Computed values

Task: estimate the HSE06 result for lanthanum tantalate (Cmc2<sub>1</sub>) (carriers: electrons).
Answer: m<sub>e</sub>* (HSE06 w/o SOC, lightest direction) 0.83 m₀, m<sub>e</sub>* (HSE06 w/o SOC, heaviest direction) 2.60 m₀, assured electron density-of-states effective mass (HSE06, without SOC) 1.58 m₀, N<sub>v</sub>*K* (electrons, HSE06 w/o SOC) 1.4, assured Fermi surface complexity factor for electrons from HSE06 without spin-orbit coupling 1.1 and min[E<sub>CB2</sub>(k) − E<sub>CB1</sub>(k)] near the CBM (HSE06, SOC neglected) 0.00 eV

Q: What does HSE06 give for Ba<sub>2</sub>O<sub>6</sub>SrU (P2<sub>1</sub>/c) (carriers: electrons) (remark: or more)?
A: The m<sub>e</sub>* (HSE06 w/o SOC, lightest direction) is 50 m₀ and the m<sub>e</sub>* (HSE06 w/o SOC, heaviest direction) is 50 m₀.